{"formula": "low-density non-crystalline InGaZnO4 (mass density 5.24 g/cm³)", "case": "Zn atom (bonded to 4 O at 1.90 to 2.13 Å), quenched, defect-free, sample ID 6", "xc": "r2SCAN", "remark": "such values missed their lab check; a learned potential made the glass", "⁶⁷Zn NMR quadrupolar coupling parameter C_Q [MHz]": 26.5, "quadrupolar asymmetry parameter η_Q": 0.42}
{"formula": "amorphous In-Zn-O with In:Zn = 1:3", "case": "Zn atom (bonded to 3 O; to 4 O without the defect; 2.89 Å from the defect) at an O vacancy holding one H (charge -1; as H on metal; the missing O was bonded to 1 In and 3 Zn; nearest metals Zn at 1.5 Å, Zn at 1.7 Å, Zn at 1.8 Å, Zn at 2.6 Å and Zn at 2.9 Å)", "xc": "r2SCAN", "remark": "such values missed their lab check; a learned potential made the glass; metals trap two of the electrons, and in HSE06 such forms are almost never as stable as charge +1", "⁶⁷Zn NMR quadrupolar coupling parameter C_Q [MHz]": 45.8, "quadrupolar asymmetry parameter η_Q": 0.60}